Calculated properties

r2SCAN+rVV10 run on layered hexagonal (held flat) AlN with Sc on 50% of the cation sites, clamped to the wurtzite phase's (0001) plane at -1% biaxial strain, one quasi-random Al24Sc24N48 cell (remark: not checked against measurements) finished: relative energy (wurtzite film = 0) = 123.5 meV per formula unit
HSE06 on r2SCAN+rVV10 geometries run on layered hexagonal (held flat) GaN with Lu on 16.7% of the cation sites, clamped to the wurtzite phase's (0001) plane at +1% biaxial strain, one quasi-random Ga40Lu8N48 cell (remark: not checked against measurements) finished: relative energy (wurtzite film = 0) = 416.7 meV per formula unit
PBEsol run on layered hexagonal ZnO alloyed with Mg (66.7% of the cation sublattice), flat layers imposed, clamped to the wurtzite phase's (0001) plane at 0% biaxial strain, one quasi-random Mg32Zn16O48 cell (remark: not checked against measurements) finished: relative energy (wurtzite film = 0) = 136.1 meV per formula unit
HSE06 on r2SCAN+rVV10 geometries run on layered hexagonal AlN alloyed with Sc (33.3% of the cation sublattice), flat layers imposed, clamped to the wurtzite phase's (0001) plane at -2% biaxial strain, one quasi-random Al32Sc16N48 cell (remark: not checked against measurements) finished: relative energy (wurtzite film = 0) = 375.0 meV per formula unit
LDA run on layered hexagonal (held flat) GaN with B on 8.33% of the cation sites, clamped to the wurtzite phase's (0001) plane at -1% biaxial strain, one quasi-random Ga44B4N48 cell (remark: not checked against measurements) finished: relative energy (wurtzite film = 0) = 536.0 meV per formula unit
PBEsol run on layered hexagonal GaN alloyed with Sc (33.3% of the cation sublattice), flat layers imposed, clamped to the wurtzite phase's (0001) plane at +3% biaxial strain, one quasi-random Ga32Sc16N48 cell (remark: not checked against measurements) finished: relative energy (wurtzite film = 0) = 158.8 meV per formula unit
r2SCAN+rVV10 run on layered hexagonal (held flat) GaN with B on 4.17% of the cation sites, clamped to the wurtzite phase's (0001) plane at +1% biaxial strain, one quasi-random Ga46B2N48 cell (remark: not checked against measurements) finished: relative energy (wurtzite film = 0) = 496.5 meV per formula unit
HSE06 on r2SCAN+rVV10 geometries run on layered hexagonal AlN alloyed with Gd (33.3% of the cation sublattice), flat layers imposed, clamped to the wurtzite phase's (0001) plane at +3% biaxial strain, one quasi-random Al32Gd16N48 cell (remark: not checked against measurements) finished: relative energy (wurtzite film = 0) = 236.8 meV per formula unit
LDA run on layered hexagonal (held flat) GaN with Gd on 8.33% of the cation sites, clamped to the wurtzite phase's (0001) plane at +1% biaxial strain, one quasi-random Ga44Gd4N48 cell (remark: not checked against measurements) finished: relative energy (wurtzite film = 0) = 463.6 meV per formula unit
LDA run on layered hexagonal Al₀.₆₇Sc₀.₃₃N alloyed with B (8.33% of the cation sublattice), flat layers imposed, clamped to the wurtzite phase's (0001) plane at -3% biaxial strain, one quasi-random Al28Sc16B4N48 cell (remark: not checked against measurements) finished: relative energy (wurtzite film = 0) = 282.0 meV per formula unit
LDA run on layered hexagonal Al₀.₇₅Sc₀.₂₅N alloyed with Y (8.33% of the cation sublattice), flat layers imposed, clamped to the wurtzite phase's (0001) plane at -2% biaxial strain, one quasi-random Al32Sc12Y4N48 cell (remark: not checked against measurements) finished: relative energy (wurtzite film = 0) = 374.6 meV per formula unit
r2SCAN+rVV10 run on layered hexagonal GaN alloyed with La (8.33% of the cation sublattice), flat layers imposed, clamped to the wurtzite phase's (0001) plane at +2% biaxial strain, one quasi-random Ga44La4N48 cell (remark: not checked against measurements) finished: relative energy (wurtzite film = 0) = 431.5 meV per formula unit
LDA run on layered hexagonal (held flat) AlN with Mg on 8.33% of the cation sites and Ti on 8.33% of the cation sites, clamped to the wurtzite phase's (0001) plane at -3% biaxial strain, one quasi-random Al40Mg4Ti4N48 cell (remark: not checked against measurements) finished: relative energy (wurtzite film = 0) = 538.5 meV per formula unit
PBEsol run on layered hexagonal GaN alloyed with La (16.7% of the cation sublattice), flat layers imposed, clamped to the wurtzite phase's (0001) plane at +2% biaxial strain, one quasi-random Ga40La8N48 cell (remark: not checked against measurements) finished: relative energy (wurtzite film = 0) = 367.0 meV per formula unit
r²SCAN run on layered hexagonal (held flat) AlN with Lu on 33.3% of the cation sites, clamped to the wurtzite phase's (0001) plane at 0% biaxial strain, one quasi-random Al32Lu16N48 cell (remark: not checked against measurements) finished: relative energy (wurtzite film = 0) = 324.4 meV per formula unit
r2SCAN+rVV10 run on layered hexagonal ZnO alloyed with Mg (50% of the cation sublattice), flat layers imposed, clamped to the wurtzite phase's (0001) plane at +3% biaxial strain, one quasi-random Zn24Mg24O48 cell (remark: not checked against measurements) finished: relative energy (wurtzite film = 0) = 23.6 meV per formula unit
PBEsol run on layered hexagonal (held flat) Al0.67Sc0.33N with Ga on 16.7% of the cation sites, clamped to the wurtzite phase's (0001) plane at +2% biaxial strain, one quasi-random Al24Sc16Ga8N48 cell (remark: not checked against measurements) finished: relative energy (wurtzite film = 0) = 121.4 meV per formula unit
PBEsol run on layered hexagonal (held flat) Al0.75Sc0.25N with Ga on 16.7% of the cation sites, clamped to the wurtzite phase's (0001) plane at +3% biaxial strain, one quasi-random Al28Sc12Ga8N48 cell (remark: not checked against measurements) finished: relative energy (wurtzite film = 0) = 121.1 meV per formula unit
HSE06 on r2SCAN+rVV10 geometries run on layered hexagonal AlN alloyed with Sc (41.7% of the cation sublattice), flat layers imposed, clamped to the wurtzite phase's (0001) plane at -1% biaxial strain, one quasi-random Al28Sc20N48 cell (remark: not checked against measurements) finished: relative energy (wurtzite film = 0) = 234.4 meV per formula unit
PBEsol run on layered hexagonal AlN alloyed with Y (16.7% of the cation sublattice), flat layers imposed, clamped to the wurtzite phase's (0001) plane at -2% biaxial strain, one quasi-random Al40Y8N48 cell (remark: not checked against measurements) finished: relative energy (wurtzite film = 0) = 494.3 meV per formula unit
r2SCAN+rVV10 run on layered hexagonal GaN alloyed with Sc (50% of the cation sublattice), flat layers imposed, clamped to the wurtzite phase's (0001) plane at +2% biaxial strain, one quasi-random Ga24Sc24N48 cell (remark: not checked against measurements) finished: relative energy (wurtzite film = 0) = 90.1 meV per formula unit
r2SCAN+rVV10 run on layered hexagonal AlN alloyed with La (8.33% of the cation sublattice), flat layers imposed, clamped to the wurtzite phase's (0001) plane at +3% biaxial strain, one quasi-random Al44La4N48 cell (remark: not checked against measurements) finished: relative energy (wurtzite film = 0) = 264.5 meV per formula unit
r2SCAN+rVV10 run on layered hexagonal AlN alloyed with Gd (16.7% of the cation sublattice), flat layers imposed, clamped to the wurtzite phase's (0001) plane at -2% biaxial strain, one quasi-random Al40Gd8N48 cell (remark: not checked against measurements) finished: relative energy (wurtzite film = 0) = 550.5 meV per formula unit
HSE06 on r2SCAN+rVV10 geometries run on layered hexagonal (held flat) AlN with Mg on 25% of the cation sites and Ta on 12.5% of the cation sites, clamped to the wurtzite phase's (0001) plane at -2% biaxial strain, one quasi-random Al30Mg12Ta6N48 cell (remark: not checked against measurements) finished: relative energy (wurtzite film = 0) = 373.6 meV per formula unit